When a free-standing 0.84 nm thick (001) film of NiSi in Pnma (12 atomic layers, both faces Si-terminated and cut 0.59 Å above the next Ni layer, with 5.9 H atoms/nm² adsorbed in an ordered layer on the top face, 300 K, current along [010]) is calculated with PBEsol on rescaled r²SCAN geometries (remark: not checked against measurements), the ballistic conductance per unit width is 5.79 G₀/nm, the specific ballistic conductance Gb/A is 0.538 ×10¹⁵ S/m², the ratio of ballistic conductance per cross-sectional area to that of the bulk is 0.933 and the relative conductivity σ/σ_bulk (constant-τ approximation, same τ for both) is 0.701.

When a free-standing 1.82 nm thick (111) film of Mo in Im-3m (20 atomic layers, 300 K, current along [1-21]) is calculated with PBEsol + non-self-consistent spin-orbit coupling on rescaled r²SCAN geometries (remark: not checked against measurements), the ballistic electrical conductance per unit width with a rigid -0.2 eV shift of the Fermi level is 11.8 G₀/nm, the ballistic electrical conductance per unit width with a rigid -0.1 eV shift of the Fermi level is 9.91 G₀/nm, the ballistic electrical conductance per unit width with a rigid +0.1 eV shift of the Fermi level is 9.40 G₀/nm and the ballistic electrical conductance per unit width with a rigid +0.2 eV shift of the Fermi level is 10.6 G₀/nm.